Relaxed structures from a DFT study of the reaction In (adatom) + As (top layer) → In (top layer) + As (adatom) (incorporation of an adatom) on clean Si(001)-2×1, with its top layer of As

They can include metastable forms and reference structures, such as a clean host or a free molecule. Learned potentials proposed many of the starting structures, and made any amorphous part.

A slab (As16H32InSi96, net moment 1 μB), relaxed in r2SCAN+rVV10 with the first 64 atoms held:
145
Lattice="15.3748 0 0 0 15.3748 0 0 0 25" pbc="T T F"
H 1.922 0.789 6
H 5.766 0.789 6
H 9.609 0.789 6
H 13.453 0.789 6
H 1.922 3.055 6
H 5.766 3.055 6
H 9.609 3.055 6
H 13.453 3.055 6
H 1.922 4.633 6
H 5.766 4.633 6
H 9.609 4.633 6
H 13.453 4.633 6
H 1.922 6.899 6
H 5.766 6.899 6
H 9.609 6.899 6
H 13.453 6.899 6
H 1.922 8.476 6
H 5.766 8.476 6
H 9.609 8.476 6
H 13.453 8.476 6
H 1.922 10.742 6
H 5.766 10.742 6
H 9.609 10.742 6
H 13.453 10.742 6
H 1.922 12.32 6
H 5.766 12.32 6
H 9.609 12.32 6
H 13.453 12.32 6
H 1.922 14.586 6
H 5.766 14.586 6
H 9.609 14.586 6
H 13.453 14.586 6
Si 1.922 1.922 6.968
Si 5.766 1.922 6.968
Si 9.609 1.922 6.968
Si 13.453 1.922 6.968
Si 1.922 5.766 6.968
Si 5.766 5.766 6.968
Si 9.609 5.766 6.968
Si 13.453 5.766 6.968
Si 1.922 9.609 6.968
Si 5.766 9.609 6.968
Si 9.609 9.609 6.968
Si 13.453 9.609 6.968
Si 1.922 13.453 6.968
Si 5.766 13.453 6.968
Si 9.609 13.453 6.968
Si 13.453 13.453 6.968
Si 0 1.922 8.327
Si 3.844 1.922 8.327
Si 7.687 1.922 8.327
Si 11.531 1.922 8.327
Si 0 5.766 8.327
Si 3.844 5.766 8.327
Si 7.687 5.766 8.327
Si 11.531 5.766 8.327
Si 0 9.609 8.327
Si 3.844 9.609 8.327
Si 7.687 9.609 8.327
Si 11.531 9.609 8.327
Si 0 13.453 8.327
Si 3.844 13.453 8.327
Si 7.687 13.453 8.327
Si 11.531 13.453 8.327
Si 3.888 0 9.684
Si 7.645 0 9.686
Si 11.574 0 9.686
Si 15.331 0 9.684
Si 3.877 3.838 9.671
Si 7.661 3.849 9.696
Si 11.557 3.849 9.696
Si 15.341 3.837 9.671
Si 3.885 7.687 9.681
Si 7.644 7.687 9.689
Si 11.574 7.687 9.689
Si 15.334 7.687 9.681
Si 3.876 11.538 9.669
Si 7.661 11.526 9.695
Si 11.557 11.526 9.695
Si 15.343 11.538 9.669
Si 1.922 0 10.932
Si 9.609 0 10.94
Si 1.922 3.843 10.931
Si 1.922 7.687 10.933
Si 9.609 7.687 10.947
Si 1.922 11.532 10.931
Si 9.609 3.895 11
Si 9.609 11.478 10.998
Si 5.752 3.825 11.118
Si 13.466 3.825 11.118
Si 5.759 7.685 11.147
Si 13.459 7.685 11.147
Si 5.751 11.553 11.114
Si 13.468 11.553 11.114
Si 5.767 0.001 11.154
Si 13.452 0.001 11.154
Si 1.922 1.922 12.227
Si 9.609 1.931 12.238
Si 1.922 5.764 12.229
Si 1.922 9.61 12.228
Si 9.609 13.442 12.239
Si 1.922 13.453 12.226
Si 9.609 5.834 12.339
Si 9.609 9.54 12.338
Si 5.739 5.727 12.524
Si 13.479 5.727 12.524
Si 5.727 9.649 12.512
Si 13.492 9.649 12.512
Si 5.761 1.925 12.564
Si 13.457 1.925 12.564
Si 5.76 13.451 12.563
Si 13.459 13.451 12.563
Si 0.173 1.924 13.743
Si 3.671 1.924 13.743
Si 7.854 1.928 13.748
Si 11.365 1.927 13.748
Si 0.168 5.764 13.736
Si 3.676 5.764 13.736
Si 0.17 9.611 13.737
Si 3.673 9.61 13.737
Si 0.173 13.452 13.743
Si 3.67 13.451 13.743
Si 7.853 13.453 13.748
Si 11.366 13.452 13.748
Si 7.762 5.778 13.77
Si 11.456 5.777 13.77
Si 7.746 9.598 13.754
Si 11.473 9.597 13.754
As 0.643 0.001 15.169
As 3.201 0 15.169
As 8.331 0.001 15.175
As 10.888 0.001 15.176
As 0.643 3.846 15.168
As 3.2 3.846 15.167
As 8.325 3.855 15.175
As 10.893 3.855 15.175
As 0.631 7.687 15.159
As 3.212 7.687 15.159
As 7.285 7.688 15.168
As 11.934 7.687 15.169
As 0.643 11.529 15.167
As 3.201 11.529 15.168
As 8.326 11.513 15.172
As 10.893 11.513 15.172
In 9.609 8.165 16.409
